First-principles data

compound & space group & case & theory & theoretical minimum direct energy gap [eV] \\
\hline
GaCl2 (gallium(II) chloride) & Pnna & -1.5% biaxial strain parallel to (001) & HSE06@PBE & 4.488 \\